With HSE06, we obtain for Cs2NaIrCl6 (cesium sodium iridium chloride) (space group Fm-3m, #225) a volume of 28.1 A^3/atom.